Formula	Space group	System	Functional	Calculated smallest direct gap [eV]	measured
tetragonal lanthanum oxychloride(100) surface	-	thickness t = 8.3 Å	HSE06@PBE	6.253	-
zincblende zinc selenide(110) surface	-	thickness t = 10.0 Å	HSEsol	2.828	bulk ZnSe (sphalerite, F-43m): band gap = 2.58 eV (at Γ)
SrPbZrTiO6	I-4	-	revPBE	2.581	-
CsCl-type CsI	Pm-3m	(110) surface, 15.9 Å film	DFT-HSE06	4.428	bulk CsI (Pm-3m): band gap = 6.4 eV (host lattice of activated phosphor)